Q: What does PBEsol give for an As(Se) center in BaNiSe2 [R-3m, rhombohedral] (1 out of 16)?
A: The a is 4.096 angstrom, the lattice constant c is 19.27 angstrom, the ⟨dNN⟩ (dopant site, 3-fold coordination) is 2.431 angstrom and the ΔV/V (per-atom volumes) is -0.635 %.

Task: estimate the PBE result for PtNiGe [I-4m2].
Answer: average DOS within approximately ±0.2 eV of the Fermi level 0.327 states/eV per atom and ⟨vF⟩ 8.228 10⁵ m/s

Task: estimate the PBE result for the (001) surface of IrPt2 [Immm] (4.2 Å film).
Answer: average nearest-neighbour interatomic distance 2.706 angstrom, vertical distance between the film's topmost and bottommost nuclei 2.681 angstrom and shortest nearest-neighbor distance 2.681 angstrom

Q: What does PBEsol give for As4Sb2Sr3Zn6 [C2/m, monoclinic]?
A: The E_mix (ref. SrZn2Sb2 and SrZn2As2, both P-3m1) is 10.89 meV/atom.

Task: estimate the r²SCAN result for a (10-10)-oriented surface of wurtzite AlN [P63mc, hexagonal] (t_film = 16.2 Å).
Answer: ionisation energy 5.86 eV
In experiments on AlN (P63mc), the ionisation energy is 9.5 eV (air-exposed epitaxial film, unchanged after sputter and anneal, synchrotron ARUPS).

Q: What does PBEsol give for a (0001)-oriented surface of Mo3Te3Tl [P63/m, hexagonal] (t_film = 4.6 Å)?
A: The E_surf is 0.93 J m-2.

Q: What does r²SCAN give for Si2Ti [P21/m, monoclinic]?
A: The average DOS within approximately ±0.4 eV of the Fermi level is 0.262 states/eV per atom.

Q: What does MACE-MPA-0 (machine-learned potential) give for the (001) surface of ZnAs [Pbca] (11.5 Å film)?
A: The E_surf is 0.45 J m-2.